| compound | symmetry | case | method | remark | result |
|---|---|---|---|---|---|
| AgBSe2 | - | neutral Ag-on-Se antisite (3-fold site) in a sheet, 32-atom cell, from the pure elements | r²SCAN | doubtful: it includes the strain energy of another functional's geometry | formation energy 2.7 eV |
| BeHgZn2Te4 | I-4 | - | r²SCAN | - | lattice parameter a 6.104 Å; unit-cell parameter c 12.22 Å |
| tetragonal BaPtGaSn2 | I4mm, no. 107 | Sb at the Sn position (Sb_Sn), 5% Sb substitution | GGA-PBEsol | - | electronic density of states near the Fermi level (within about 0.4 eV) 0.365 states/eV per atom |
| L12 AuCu3 | Pm-3m | Si substituting for Cu, 1 in 24 | HSE | - | ΔE_sub 0.2 eV |
| trigonal Ti6Pb2O | P-3m1, no. 164 | Ge at the Pb position (Ge_Pb), 1-in-6 replacement | BLYP | doubtful: it includes the strain energy of another functional's geometry | ΔE_sub -1.1 eV |
| tetragonal TaCuZn2 | P4mm, no. 99 | (110) facet, film thickness 4.0 Å | GGA-PBEsol | - | work function φ 4.2 eV |
| tetragonal NiBi4 | P4/nbm, no. 125 | (100) facet, film thickness 6.5 Å | HSE | - | electronic density of states near the Fermi level (within about 0.2 eV) 0.477 states/eV per atom |
| tetragonal UNi2P2 | I4/mmm, no. 139 | neutral Ni-on-P antisite (Ni_P), 25-atom supercell | r²SCAN | - | electronic density of states near the Fermi level (within about 0.4 eV) 0.825 states/eV per atom; spin polarization near the Fermi level 40.67 %; total spin magnetic moment of the cell 10.66 μ_B; largest atomic spin magnetic moment 2.038 μ_B |
| cubic Ba2IrO6 | Fm-3m, no. 225 | neutral Ba self-interstitial (Ba_i), 72-atom cell, μ_i = μ_i(pure element) | r²SCAN+SOC | doubtful: it includes the strain energy of another functional's geometry | formation energy -5.1 eV |
| tetragonal Hf2MnIr | P4/mmm, no. 123 | (110) facet, film thickness 9.0 Å | r²SCAN | - | work function φ 4.2 eV |
| Mg2CuAl | - | (0001) thin film, approximately 13 Å thick, indexed in the ordered unit cell, with Zn on the outermost Mg sites | GGA-PBEsol | - | work function φ 4.1 eV |
| InBiS | - | I at the S position (I_S) in a sheet, 1-in-12 replacement | PET-OMAD-S (machine-learned potential) | - | ΔE_sub 0.2 eV |
| Hf3PtS8 | P2/m | sheet, 1 layer | r²SCAN+D3(BJ) | - | ΔH_f -1.4 eV atom⁻¹ |
| trigonal MoP | P3m1, no. 156 | Sb at the Mo position (Sb_Mo), 1-in-18 replacement | r²SCAN | - | electronic density of states near the Fermi level (within about 0.4 eV) 0.399 states/eV per atom |
| Sc8C4N | R-3m | - | HSE | - | second-order elastic constant C44 47.89 GPa; VRH Poisson's ratio 0.244 |
| In7As2Sb5 | C2/m | Sn substituting for As, 1 in 6 | r²SCAN+SOC | - | electronic density of states near the Fermi level (within about 0.4 eV) 0.507 states/eV per atom |
| trigonal Na3MoCl6 | P-31c, no. 163 | Nb at the Mo position (Nb_Mo), 1-in-4 replacement | GGA-PBEsol | - | theoretical highest occupied to lowest unoccupied eigenvalue gap 0.000 eV |
| tetragonal Pt2AgZn2 | P4/mbm, no. 127 | (100) facet, film thickness 3.7 Å | SCAN+rVV10 | doubtful: it includes the strain energy of another functional's geometry | surface energy γ 1.8 J/m2 |
| SnSi5C6 | P-4m2 | Bi substituting for Sn, 1 in 4 | PET-OMAD-S (machine-learned potential) | - | ΔE_sub 2.2 eV |
| monoclinic K2PtSe2 | C2/m, no. 12 | - | MS-PBEl | - | directionally averaged hole effective mass (harmonic mean) 1.754 m_e |
| rhombohedral Rb2KCu3AsP | R3m, no. 160 | - | GGA-PBEsol | - | m_e* 0.45 m_e |
| IrRhNi2Al4 | P4/mmm | (110) surface, 8.3 Å film | r²SCAN | - | work function φ 4.9 eV |
| rhombohedral CaBi2O4 | R-3m, no. 166 | - | rev-vdW-DF2 | - | directionally averaged hole effective mass (harmonic mean) 1.582 m_e; second-order elastic constant C11 123.4 GPa; second-order elastic constant C12 102.1 GPa; second-order elastic constant C13 20.02 GPa; second-order elastic constant C33 42.98 GPa |
| tetragonal CaPbMo2O8 | I-4, no. 82 | - | HSE | - | directionally averaged hole effective mass (harmonic mean) 1.837 m_e; formation energy referenced to the I41/a phases of CaMoO4 and PbMoO4 9.667 meV/atom |